DFT results

formula & symmetry & case & method & E$_{ad}$ (intact H$_2$, r2SCAN) [eV] \\
\hline
Er$_3$Cu$_4$Ge$_4$ & Immm & (011) surface plane & DFT (r2SCAN) & -0.25 \\